[PBEsol] Ta3MoW2C3 [P3m1]: bulk elastic modulus = 295 GPa
[PBEsol] MnAu3 [I4/mmm] (remark: not the ground state): bulk elastic modulus = 158 GPa
[HSE06] Y4SnBiS2 [P2/m]: bulk elastic modulus = 69 GPa
[GAM] Cs2CuAuCl6 [I4/mmm]: bulk elastic modulus = 14 GPa